- PbCdTe2O6 (space group Pm): MACE-MPA-0 (machine-learned potential) mean atomic volume 17.4 A^3/atom
- IrNiSi$_{2}$ (space group Pmn2$_{1}$, #31): PET-OMat-S (machine-learned potential) mean atomic volume 13.5 A^3/atom